amorphous InGaZnO₄ with a low mass density of 4.75 g cm⁻³, In atom (neighbours O at 2.07, 2.09, 2.17, 2.18 and 2.28 Å; nearest metal Ga at 3.01 Å; 4.96 Å from the defect) at an O vacancy (charge +1; the missing O was bonded to 2 Ga and 1 Zn; nearest metals Ga at 1.7 Å, Ga at 1.9 Å, Zn at 2.3 Å, Ga at 3.6 Å and In at 3.8 Å) by r2SCAN (remark: a learned potential made the glass; this form is never the stable one in HSE06) => net s spin on the atom (in its PAW sphere) 0.005 electrons, net p spin on the atom (in its PAW sphere) 0.001 electrons, net d spin on the atom (in its PAW sphere) 0.000 electrons